Calculated properties

| crystal | symmetry | case | theory | remark | result |
|---|---|---|---|---|---|
| Al4TeS3Se2 | Cm | - | PET-MAD-S 1.6 (machine-learned potential) | - | G$_H$ 18.49 GPa; aggregate Young's modulus Y (VRH) 46.05 GPa; highest phonon frequency at q = 0 for the cell used in the calculation 481.9 cm⁻¹; energy of mixing ΔE$_{mix}$ (reference states: Al$_2$S$_2$Se and Al$_2$Te$_2$Se, both in space group I41md) 9.972 meV/atom; polycrystalline Poisson's ratio ν (Hill average) 0.245; longitudinal sound speed in the polycrystalline material 4.258 km s⁻¹ |
| Se1 Te1 Zr1 | P6$_3$mc | two-dimensional crystal, N = 5 layers | rVV10 | - | work function 5.03 eV |
| Au1 Bi2 Sr1(100) | P4/nmm | 4.7 Å slab | vdW-DF3-opt1 | doubtful: it includes the strain energy of another functional's geometry | E$_{surf}$ 0.58 J/m^2 |
| TaSiP | P4/nmm | - | PET-OMat-S (machine-learned potential) | - | cell volume per atom 15.2 Å³/atom |